Calculated properties

tetragonal Tl2CdGeTe4 [I-42m]
functional: DFT-HSE06
high-frequency dielectric constant: 10.30
lowest optical phonon frequency at Γ: 20 cm-1
maximum zone-center phonon frequency with LO-TO splitting: 234 cm-1

orthorhombic Cu2SiTe2Se [Imm2]
functional: r2SCAN+rVV10
shear modulus of elasticity: 28 GPa
Young's modulus: 73 GPa

triclinic yttrium aluminum oxide (Y4Al4O11) [P1]
functional: DFT-r2SCAN
largest principal value of the r2SCAN BTE lattice thermal conductivity tensor at room temperature: 10.43 W/m-K

gallium phosphide (GaP)
functional: AMSET without the carriers' screening of phonons (r2SCAN's bands fitted to HSE06's, with spin-orbit coupling)
relative contribution of polar optical phonons to electron scattering in the pure crystal at 600 K: 75 %
n-type power factor anisotropy at 600 K (AMSET, best-axis peak over worst-axis value at the same doping): 1.0
maximum n-type power factor along the best axis at 600 K (AMSET): 59.4 μW/(cm K²)
electrical conductivity at an electron concentration of 10¹⁹ cm⁻³ and 600 K (AMSET): 114 S/cm
electron mobility at n = 10¹⁹ cm⁻³ and 600 K (AMSET): 71 cm2/V·s

orthorhombic Sc2SiS [Cmcm]
functional: r2SCAN+rVV10
phonon mean free path at 50% cumulative lattice thermal conductivity at room temperature (BTE, r2SCAN): 34.4 nm
fractional four-phonon contribution to the inverse lifetime of heat-carrying phonons at room temperature from Boltzmann transport theory at the r2SCAN level: 10.1 %

triclinic titanium vanadium oxide (TiV3O8) [P1]
functional: r2SCAN+U
maximum local moment m_max: 0.81 μB
Js: 0.25 T
FM stabilisation energy against the most favourable competing order: 1 meV per magnetic atom

orthorhombic intermetallic Th2Ru2Pb [Cmmm]
functional: rev-vdW-DF2
heat of formation: -0.46 eV/atom

tetragonal ZnGa2GeN4 [I-42m]
functional: AMSET without the carriers' screening of phonons (r2SCAN's bands fitted to HSE06's, with spin-orbit coupling)
AMSET electron drift mobility at T = 900 K: 71 cm2/V·s
AMSET-calculated power factor (PF) at 900 K, maximised over electron concentration: 5.1 μW/(cm K²)
AMSET-predicted Seebeck coefficient α at 900 K for 10¹⁹ cm⁻³ electron doping: -223 μV K⁻¹
zT_max (n-type, 900 K, assumed κ_lat): 0.34
AMSET-calculated n-type mobility at 900 K along the axis with the second-highest mobility: 69 cm2/V·s
polar optical phonon scattering rate of electrons in the pure crystal at 900 K: 103.8 per ps